Computed values

Pd substituting for Ta in Zn3Ta2O8 (C2/c) (1 in 4) was studied in DD-RSH-CAM, where its calculated HOMO-LUMO energy gap ΔEHL equals 3.581 eV, its net spin magnetization integrated over the cell equals 1 Bohr magnetons and its largest on-site spin moment equals 0.830 Bohr magnetons.

Within rVV10, lanthanum platinum silicide (La2PtSi2) (C2/m) is found to have a mean density of states in a window of roughly ±0.4 eV centred on EF of 0.663 states/eV per atom.